First-principles data

Al5As3Sb2 [Cm, monoclinic] by r2SCAN -> lattice parameter along the a axis 7.180 Å, unit-cell parameter b 20.83 Å, length of lattice vector c 4.153 Å